Calculations on hydroxylated α-Al2O3(1-102), with 4.1 terminal OH and 4.1 bridging OH per nm², after adsorbing 0.8 HCl per nm² (surface unit cell of 1.22 nm²) with r2SCAN+rVV10 (remark: from a provisional projection; the starting surface has a lower form) yield a ⟨ICOHP⟩ of H–O bonds, added H bound to 1 O of -8.47 eV and a mean ICOBI per H–O bond, added H with 1 O neighbors of 0.65.